vanadium(IV) oxide (VO2) (space group I4/m) by DFT-LDA -> net magnetization 0.33 μB per atom